## ScRuCd₂ (Fm3̄m)
DFT-PBEsol results
computed electronic band gap: 0.00 eV

## Tl₆NbAsSe₈ (P4̄3m)
DFT (LDA) results
computed electronic band gap: 0.77 eV